First-principles data

Crystal  Space group  Functional  Result
ZnMnAsO6  P-31c  r²SCAN+U  shear elastic modulus 52.0 GPa; universal elastic anisotropy index 2.5
NiRh2IrAl4  R-3m, rhombohedral  r2SCAN meta-GGA  shear elastic modulus 94.1 GPa; universal elastic anisotropy index 0.69
DyVO3  P21/c, monoclinic  r²SCAN+U  shear elastic modulus 95.6 GPa; tensile modulus 248 GPa; Poisson's ratio 0.30; calculated density 7.76 g/cm3; inverse volume compressibility 202 GPa; universal elastic anisotropy index 0.15
Cs2Na(CO3)2  R-3m, rhombohedral  r2SCAN meta-GGA  shear elastic modulus 7.6 GPa; tensile modulus 20.9 GPa; Poisson's ratio 0.37; inverse volume compressibility 22.6 GPa; universal elastic anisotropy index 1.8; B/G 3.43
MnSbO4  I41md  r²SCAN+U  shear elastic modulus 83.7 GPa; tensile modulus 221 GPa; Poisson's ratio 0.32; inverse volume compressibility 201 GPa; universal elastic anisotropy index 1.7
Sr2PtGa3Al4  P-4m2, tetragonal  r2SCAN meta-GGA  shear elastic modulus 24.0 GPa; tensile modulus 64.4 GPa; universal elastic anisotropy index 1.0
AuCr4S8  F-43m, cubic  r2SCAN meta-GGA  shear elastic modulus 17.1 GPa; tensile modulus 47.2 GPa; universal elastic anisotropy index 2.7
NbI3 (niobium triiodide)  C2/c, monoclinic  r²SCAN+rVV10  shear elastic modulus 10.0 GPa; tensile modulus 24.2 GPa; Poisson's ratio 0.21; calculated density 5.41 g/cm3; inverse volume compressibility 13.4 GPa; universal elastic anisotropy index 0.27